Computed values

According to r2SCAN, BaIrCu2 (No. 160) has a magnitude of e²qQ/h at the Ir site of 502 MHz and a highest Ir NQR frequency of 251 MHz.
According to r2SCAN, Mg3IrPd2Ga3 (No. 189) has a magnitude of e²qQ/h at the Ir site of 339 MHz and a highest Ir NQR frequency of 169 MHz.
At the r2SCAN level, Na2AuNpO6 (No. 12) shows a magnitude of e²qQ/h at the Au site of 181 MHz and a highest Au NQR frequency of 92.0 MHz.
According to r2SCAN, CrCoIr2 (No. 25) has a magnitude of e²qQ/h at the Co site of 2.26 MHz and a highest Co NQR frequency of 0.449 MHz.
According to r2SCAN, La6Ru2Au (No. 12) has a magnitude of e²qQ/h at the Au site of 284 MHz and a highest Au NQR frequency of 146 MHz.
According to r2SCAN, TiAu (No. 123) has a magnitude of e²qQ/h at the Au site of 260 MHz and a highest Au NQR frequency of 130 MHz.
At the r2SCAN level, NiAuSn4 (No. 14) shows a magnitude of e²qQ/h at the Au site of 299 MHz and a highest Au NQR frequency of 153 MHz.
According to r2SCAN, VRuIr2 (P4/mmm) has a magnitude of e²qQ/h at the Ru site of 5.37 MHz, a highest Ru NQR frequency of 1.61 MHz, an EFG tensor eigenvalue V_zz for Ir of -3.43 ×10²¹ V/m², an EFG asymmetry parameter η at the Ir site of 0.61, a magnitude of e²qQ/h at the Ir site of 67.8 MHz and a highest Ir NQR frequency of 35.9 MHz.